| Compound | Space group | System | Method | Remark | Surface energy [J m-2] |
|---|---|---|---|---|---|
| monoclinic ordered PbSnSe0.5Te1.5 | C2/m | (100) slab, 14.5 Å film | HSE06 | doubtful: it includes the strain energy of another functional's geometry | 0.29 |
| trigonal SrSiV2O8 | P-3 | (10-10) slab, 9.2 Å film | BEEF-vdW | doubtful: it includes the strain energy of another functional's geometry | 0.72 |
| rhombohedral ordered In0.25Ga0.75P0.75As0.25 | R3m | (11-20) slab, 4.0 Å film | HSE06 | - | 0.51 |
| hexagonal rhodium aluminum germanide (RhAl6Ge2) | P-62m | (10-10) slab, 5.8 Å film | PBEsol | - | 0.92 |
| Nb3B4 | Immm | (010) surface, 8.2 Å film | HSE06 | doubtful: it includes the strain energy of another functional's geometry | 4.06 |
| BaIr2 | P4332 | (001) surface, 5.0 Å film | r2SCAN | - | 1.41 |
| rhombohedral Ca-La-Zn-Ga compound Ca2LaZn2Ga2 | R-3m | (11-20) slab, 4.4 Å film | r2SCAN+D3(BJ) | doubtful: it includes the strain energy of another functional's geometry | 1.07 |
| hexagonal Pt-Pd compound Pt3Pd | P63/mmc | (0001) slab, 9.3 Å film | r2SCAN+SOC | - | 1.47 |
| trigonal sodium lithium lanthanum phosphide (NaLi2LaP2) | P-3m1 | (10-10) slab, 11.1 Å film | HSE06 | - | 1.23 |
| tetragonal vanadium molybdenum silicide (VMo4Si3) | I4/mcm | (101) slab, 4.3 Å film | PBEsol | - | 2.56 |
| trigonal PdNi3GeSi | P3m1 | (11-20) slab, 4.0 Å film | PBEsol | - | 1.75 |
| cubic Nb-Mo compound NbMo3 | Fm-3m | (110) slab, 4.5 Å film | SevenNet-0 (machine-learned potential) | - | 2.29 |
| rhombohedral ordered Mg0.25Cd0.75S0.25Te0.75 | R3m | (11-20) slab, 4.5 Å film | r2SCAN+SOC | doubtful: it includes the strain energy of another functional's geometry | 0.25 |
| monoclinic Rh-Ni-In compound Rh5NiIn6 | P2/m | (001) slab, 20.5 Å film | HSEsol | doubtful: it includes the strain energy of another functional's geometry | 1.40 |
| monoclinic manganese titanium sulfide (Mn2TiS4) | C2/m | (110) slab, 9.4 Å film | HSE03 | doubtful: it includes the strain energy of another functional's geometry | 0.15 |
| tetragonal ordered Ba0.75Ca0.25 | P4/mmm | (110) slab, 6.8 Å film | PET-OMAD-S (machine-learned potential) | - | 0.24 |